compound & symmetry & case & theory & remark & result \\
\hline
Sr2AlGeAs & P-1, triclinic & Sn(Ge) center, 1 out of 6 & LDA & - & computed gap between filled and empty levels 0.076 eV \\
PtGeTe & P2_13, cubic & Ge(i) (q = 0) center, 24 atoms per supercell & r2SCAN & - & computed gap between filled and empty levels 0.000 eV \\
FeSi2 & Cmce, orthorhombic & Br(Fe) center (site 2 of 2), 1 out of 16 & PBEsol & - & computed gap between filled and empty levels 0.000 eV \\
ordered Si0.5Ge0.375Sn0.125 & C2, monoclinic & - & LDA & - & computed gap between filled and empty levels 0.000 eV \\
ordered Si0.5Ge0.5 & R3, rhombohedral & Ge(Si) (q = 0) center (next to 2 Ge and 2 Si), 32 atoms per supercell & HSE06 & - & computed gap between filled and empty levels 0.067 eV \\
SnSi3 & P-4m2 & Bi substituting for Sn (site 2 of 2), 1 in 6 & r2SCAN & - & computed gap between filled and empty levels 0.000 eV \\
Mn3WO6 & R-3 & neutral Mn vacancy, 40-atom cell & Hartree-Fock & not the ground state & computed gap between filled and empty levels 11.75 eV \\
HfSe3 & P2_1/m, monoclinic & Be(Se) center (site 3 of 3), 1 out of 24 & HSE06+D3(BJ) & - & computed gap between filled and empty levels 0.000 eV \\
InAlAsSb & R3m & neutral As interstitial, 28-atom cell & SCAN & - & computed gap between filled and empty levels 0.000 eV \\
Sn4PtS8Se2 & P3m1, trigonal & - & PBEsol & - & computed gap between filled and empty levels 0.182 eV \\
Ba2Ga4PSe7 & C222, orthorhombic & close dopant pair & HISS & - & computed gap between filled and empty levels 1.120 eV; net spin moment of the cell 2 μB; largest spin moment on one atom 0.470 μB \\
Ga6AlBAs8 & Pm, monoclinic & H(i) (q = 0) center, 32 atoms per supercell & r2SCAN+D3(BJ) & - & computed gap between filled and empty levels 0.000 eV \\
Ga5Al2Sb7 & Cm, monoclinic & In(Ga) center (site 5 of 5), 1 out of 15 & PBEsol & - & computed gap between filled and empty levels 0.174 eV \\
Ag2ZnSnS4 & I-42m & - & LDA & - & computed gap between filled and empty levels 0.094 eV \\
Ga7P2As2Sb3 & P1, triclinic & Cd(Ga) center (next to 4 Sb), 1 out of 14 & HSE06 & - & computed gap between filled and empty levels 0.000 eV \\
HgZn2S2Se & P3m1 & Au substituting for Hg, 1 in 4 & HSE06 & - & computed gap between filled and empty levels 0.000 eV \\
B3Si & Imma & Cu substituting for B (site 1 of 4), 1 in 48 & PBEsol & - & computed gap between filled and empty levels 0.342 eV \\
ordered InP0.125As0.875 & Pm, monoclinic & V(As) (q = 0) center (site 5 of 7), 32 atoms per supercell & TPSS & - & computed gap between filled and empty levels 0.000 eV \\
phenacite-type Ge3N4 & - & Li(Ge) center, 1 out of 18 & DD-RSH-CAM & - & computed gap between filled and empty levels 2.265 eV; net spin moment of the cell 3 μB; largest spin moment on one atom 0.678 μB \\
ordered Ag2S0.5Se0.5 & P4mm, tetragonal & Hg(Ag) center, 1 out of 16 & vdW-DF-cx & - & computed gap between filled and empty levels 0.000 eV \\
Ca7CuPt2O12 & C2, monoclinic & - & HSE06 & - & computed gap between filled and empty levels 3.167 eV; largest spin moment on one atom 0.710 μB \\
Ge6SSe3Te2 & P1, triclinic & Ge(Se) (q = 0) center (site 1 of 3), 36 atoms per supercell & LDA & - & computed gap between filled and empty levels 0.000 eV \\
In4AlP2Sb3 & P1, triclinic & V(Sb) (q = 0) center (site 3 of 3), 30 atoms per supercell & SOGGA11 & - & computed gap between filled and empty levels 0.000 eV \\
Ga2PSb & P3m1 & S substituting for Sb (site 2 of 2), 1 in 8 & rev-vdW-DF2 & - & computed gap between filled and empty levels 0.000 eV \\
In3AlAs2Sb2 & R3m, rhombohedral & - & HSE06 & - & computed gap between filled and empty levels 0.031 eV \\
anti-ReO3 Cu3N & - & Co(Cu) center, 1 out of 24 & PBEsol & - & computed gap between filled and empty levels 0.000 eV \\
CaTiGeO5 & C2/c, monoclinic & Bi(Ge) center, 1 out of 4 & PBE0 & - & computed gap between filled and empty levels 2.151 eV; net spin moment of the cell 1 μB; largest spin moment on one atom 0.311 μB \\
In4P2AsSb & Pm, monoclinic & V(P) (q = 0) center (site 4 of 4), 32 atoms per supercell & r2SCAN+D4 & - & computed gap between filled and empty levels 0.000 eV \\
ordered MoS1.75Te0.25 & P3m1, trigonal & V(S) (q = 0) center (site 4 of 7), 36 atoms per supercell & MN12-SX & - & computed gap between filled and empty levels 0.049 eV \\
Sn2SSe2Te & C2/m, monoclinic & V(Se) (q = 0) center, 24 atoms per supercell & r2SCAN+D3(BJ)-ATM+SOC & - & computed gap between filled and empty levels 0.000 eV \\
CuSbTe & Pnma & Zn substituting for Cu, 1 in 8 & r2SCAN & - & computed gap between filled and empty levels 0.000 eV \\
ordered Sn0.25Ge0.75O2 & C2, monoclinic & B(Ge) center (site 2 of 2), 1 out of 6 & HISS & - & computed gap between filled and empty levels 3.096 eV; net spin moment of the cell 1 μB; largest spin moment on one atom 0.397 μB \\